Computed values

TiTaCo₂Al₂ in Pm was studied in DFT (r2SCAN), where its density of states N(E) averaged over approximately EF ± 0.4 eV equals 0.614 states/eV per atom.
Zn₈S₃Te₅ in Pm was studied in DFT (r2SCAN), where its a equals 9.846 angstrom, its cell length b equals 4.134 angstrom and its c equals 9.856 angstrom.
Within BEEF-vdW, Mo-site Fe (Fe_Mo) (site 2 of 2) in ZrMo₂ReS₈ in Pmm2 (1 in every 4 substituted) is found to have a density of states N(E) averaged over approximately EF ± 0.4 eV of 0.386 states/eV per atom.
Mg-site vanadium in MgGeP₂ in I4̄2d (1 in every 8 substituted) was studied in mBJ, where its total magnetic moment per cell equals 3 Bohr magnetons and its largest local spin magnetic moment μ_spin equals 2.261 Bohr magnetons.
InGa₅Al₂P₂As₆ in Fmm2 was studied in DFT (PBEsol), where its average volume per atom equals 22.7 Å³/atom.
Within r2SCAN+SOC, a neutral Ti vacancy (site 4 of 4) in ZrTi4VN6 in P1 (36-atom cell, from the pure elements) (remark: doubtful: it includes the strain energy of another functional's geometry) is found to have a defect formation enthalpy ΔHf of 2.43 eV.
Neutral antisite In on the Au sublattice (In_Au) in Ni₂AuIn in P4/mmm (supercell of 32 atoms) was studied in DFT (r2SCAN), where its average nearest-neighbor outward relaxation at the defect site equals 0.011 angstrom and its maximum atomic displacement in the host lattice equals 0.069 angstrom.
Within WC, L12 TiPt₃ is found to have a density of states N(E) averaged over approximately EF ± 0.4 eV of 0.752 states/eV per atom.
An atomically thin sheet of Hf₂TaS₃Te₃ was studied in HSE12s, where its density of states N(E) averaged over approximately EF ± 0.4 eV equals 0.336 states/eV per atom.
the Sr₂CuGa (112̄0) surface in R3m (film 6.5 angstroms in thickness) was studied in hybrid DFT (HSE06) (remark: doubtful: it includes the strain energy of another functional's geometry), where its surface energy σ equals 0.62 J m-2.
Within DFT (r2SCAN), Ga7N3SbAs3 in R3 (remark: doubtful) is found to have a harmonic average of the effective mass of holes over crystal directions of 0.774 mₑ.
Within r2SCAN+SOC, Si-site Bi (Bi_Si) in Hf₂IrSi₂ in C2/m (1 in every 12 substituted) (remark: doubtful: it includes the strain energy of another functional's geometry) is found to have an energy of substitution of 4.30 eV.
Zr₃TiPt₄Pd₈ in I4/mmm was studied in WC, where its theoretical band gap equals 0.00 eV.
Within DFT (r2SCAN), a neutral Sr monovacancy (V_Sr) (12-fold site) in Sr₆RhGa₂ in P31m (supercell of 27 atoms) is found to have an average nearest-neighbor outward relaxation at the defect site of 0.358 angstrom and a maximum atomic displacement in the host lattice of 0.517 angstrom.
Within PET-MAD-S 1.6 (machine-learned potential), neutral antisite In on the As sublattice (In_As) (site 1 of 5) in In₂Ga₅P₂As₅ in Cm (42-atom supercell, elemental reference states) is found to have a defect formation enthalpy ΔHf of 2.61 eV.
Within SevenNet-0 (machine-learned potential), Ta₆SnPb in F4₁32 is found to have a bulk modulus B0 of 184 GPa.
Within BEEF-vdW, a neutral Sn-on-Ti antisite in Ti3SnH in Pm-3m (35-atom cell) is found to have a density of states N(E) averaged over approximately EF ± 0.4 eV of 0.920 states/eV per atom.
Within evGW@r2SCAN, F-site O (O_F) (site 4 of 6) in MgBi₂F₁₂ in P1̄ (1 in every 24 substituted) is found to have a theoretical largest spacing between adjacent energy levels near the Fermi level of 6.370 eV and a theoretical energy of the lowest unoccupied state relative to the highest occupied state of 6.370 eV.
Within AM05, the NiAs-type TiS (112̄0) surface (film 4.8 angstroms in thickness) is found to have a density of states N(E) averaged over approximately EF ± 0.2 eV of 0.988 states/eV per atom.
Bi-site In (In_Bi) in Pt₂BiTe₃ in P3̄m1 (1 in every 6 substituted) was studied in DFT (r2SCAN), where its a equals 8.126 angstrom, its c equals 5.454 angstrom, its mean dopant–neighbour distance over the 3 closest atoms equals 2.825 angstrom and its lattice volume change on a per-atom basis equals -0.203 %.
Sb-site Sn (Sn_Sb) in In₃P₂Sb in P2₁ (1 in every 4 substituted) was studied in DFT (PBEsol) (remark: doubtful), where its energy of substitution equals 0.55 eV.
Vanadium-site Pb (Pb_V) (site 1 of 2) in V₂CrGaO₆ in R3 (1 in every 8 substituted) was studied in DFT (r2SCAN), where its total magnetic moment per cell equals 1 Bohr magnetons and its largest local spin magnetic moment μ_spin equals 2.462 Bohr magnetons.
the V₅Se₄ (101) surface in I4/m (film 6.2 angstroms in thickness) was studied in r2SCAN+SOC (remark: doubtful: it includes the strain energy of another functional's geometry), where its surface energy σ equals 1.26 J m-2.
the Zr₃Pt₂AuAl₃ (101̄0) surface in P6̄2m (film 11.8 angstroms in thickness) was studied in r2SCAN+SOC, where its density of states N(E) averaged over approximately EF ± 0.2 eV equals 0.527 states/eV per atom.